DFT results

We ran TASK on substitutional nitrogen on the oxygen site with additional hydrogen in the vicinity of the amorphous Al2O3/bixbyite In2O3(001) interface (2.5 Å from interface 1, on the bixbyite In2O3 side) (remark: one site in one model; the passivant doesn't stay bonded at the defect; includes a wider rearrangement of the stack; an unsure charge correction; its depth differs with its charge; the same calculation in HSE06 missed its lab check) and found that its E(+6/+5) − E_V in bixbyite In2O3 is 0.63 eV and its E(+5/0) − E_V in bixbyite In2O3 is 0.74 eV.